Simulation summary

Sr-doped antipolar orthorhombic Pbca Hf0.5Zr0.5O2 with 3.12% Sr on the cation sites and 1.56% charge-compensating O vacancies on the O sites, in-plane cell vectors of the polar phase's (111) plane scaled by -3% biaxial strain, own orientation of lowest energy, one special quasi-random Zr16Hf15SrO63 cell by DFT (PBEsol) (remark: not checked against measurements) -> smallest pseudocubic lattice constant 4.969 angstrom, intermediate pseudocubic lattice parameter 5.040 angstrom, largest pseudocubic lattice parameter 5.185 angstrom
an extra F atom in amorphous Ta4N, mean over cells, without zero-point energy by DFT (r2SCAN) (remark: not checked against measurements; for H in metallic glasses such barriers are mostly above the measured ones; a learned potential made the glass) -> overall activation barrier per atom for permeation from F2 in the gas phase -1.18 eV
indium gallium oxide (amorphous, 2 In per 1 Ga), Ga atom (bonded to 5 O; 3.36 Å from the defect) at an O vacancy holding one H (charge +1; as H on metal; the missing O was bonded to 2 In and 1 Ga; nearest metals Ga at 1.9 Å, In at 2.3 Å, In at 2.6 Å, In at 3.2 Å and In at 3.4 Å) by DFT (r2SCAN) (remark: such values missed their lab check; a learned potential made the glass) -> ⁷¹Ga QCC (C_Q) -12.4 MHz, asymmetry parameter of the nuclear quadrupole interaction 0.68
tetragonal germanium dioxide, Tc_Ge, charge +1, spin 1, about C2h symmetry, nucleus: O with 3 Ge at 1.88 to 1.91 Å, 3.45 Å from the atom with the most spin, mean of 4 alike by hybrid DFT (HSE06) (remark: the ground state is unsure) -> smallest-magnitude principal value of the ¹⁷O hyperfine tensor -2.81 MHz, principal component of A(¹⁷O) with the second-largest magnitude -3.50 MHz, oxygen-17 hyperfine interaction tensor eigenvalue farthest from zero -5.02 MHz, core spin-polarisation contribution to A_iso(¹⁷O) 0.44 MHz